{"compound": "CdMgTe₄Zn₂", "space_group": "I4̄, no. 82", "system": "temperature: 300, bands: hse06, carriers: electrons, doping: 19", "method": "AMSET (r²SCAN's bands fitted to HSE06's, with spin-orbit coupling)", "Seebeck coefficient calculated with AMSET at 300 K and an electron concentration of 10¹⁹ cm⁻³ [μV K⁻¹]": -98, "AMSET-calculated power factor (PF) at 300 K, maximised over electron concentration [μW/(cm K²)]": 6.5, "maximum n-type power factor along the best axis at 300 K (AMSET) [μW/(cm K²)]": 6.7, "n-type power factor anisotropy at 300 K (AMSET, best-axis peak over worst-axis value at the same doping)": 1.1, "maximum figure of merit zT under electron doping at 300 K using an assumed lattice thermal conductivity": 0.17}
{"compound": "Zn4Se3S", "space_group": "I-42m", "system": "temperature: 300, bands: hse06, carriers: electrons, doping: 19", "method": "AMSET without the carriers' screening of phonons (r²SCAN's bands fitted to HSE06's, with spin-orbit coupling)", "Seebeck coefficient calculated with AMSET at 300 K and an electron concentration of 10¹⁹ cm⁻³ [μV K⁻¹]": -98, "AMSET-calculated power factor (PF) at 300 K, maximised over electron concentration [μW/(cm K²)]": 2.8, "maximum n-type power factor along the best axis at 300 K (AMSET) [μW/(cm K²)]": 2.8, "n-type power factor anisotropy at 300 K (AMSET, best-axis peak over worst-axis value at the same doping)": 1.0, "maximum figure of merit zT under electron doping at 300 K using an assumed lattice thermal conductivity": 0.08}
{"compound": "AlAsCdSe", "space_group": "R3m, no. 160", "system": "temperature: 300, bands: hse06, carriers: electrons, doping: 19", "method": "AMSET without the carriers' screening of phonons (r²SCAN's bands fitted to HSE06's, with spin-orbit coupling)", "Seebeck coefficient calculated with AMSET at 300 K and an electron concentration of 10¹⁹ cm⁻³ [μV K⁻¹]": -90, "AMSET-calculated power factor (PF) at 300 K, maximised over electron concentration [μW/(cm K²)]": 3.8, "maximum n-type power factor along the best axis at 300 K (AMSET) [μW/(cm K²)]": 4.2, "n-type power factor anisotropy at 300 K (AMSET, best-axis peak over worst-axis value at the same doping)": 1.2, "maximum figure of merit zT under electron doping at 300 K using an assumed lattice thermal conductivity": 0.10}
{"compound": "As₄BeSn₂Zn", "space_group": "I4̄, no. 82", "system": "temperature: 300, bands: hse06, carriers: electrons, doping: 19", "method": "AMSET without the carriers' screening of phonons (r²SCAN's bands fitted to HSE06's, with spin-orbit coupling)", "Seebeck coefficient calculated with AMSET at 300 K and an electron concentration of 10¹⁹ cm⁻³ [μV K⁻¹]": -151, "AMSET-calculated power factor (PF) at 300 K, maximised over electron concentration [μW/(cm K²)]": 19.7, "maximum n-type power factor along the best axis at 300 K (AMSET) [μW/(cm K²)]": 23.7, "n-type power factor anisotropy at 300 K (AMSET, best-axis peak over worst-axis value at the same doping)": 2.0, "maximum figure of merit zT under electron doping at 300 K using an assumed lattice thermal conductivity": 0.40}